Simulation summary

Crystal & Space group & System & Theory & Remark & E$_{a}$ for diffusion in the a–b plane, formation energy included, stoichiometric material at 300 °C [eV] & Activation enthalpy for diffusion parallel to c, ΔH$_{f}$ + ΔH$_{m}$, at stoichiometry and 300 °C [eV] \\
\hline
tetragonal WSi$_{2}$ (tungsten disilicide) & No. 139 & V$_{\mathrm{Si}}$ defect & r2SCAN meta-GGA & this method missed its lab check on diffusion in compounds; may not be converged with the cell's size & 2.68 & 3.30 \\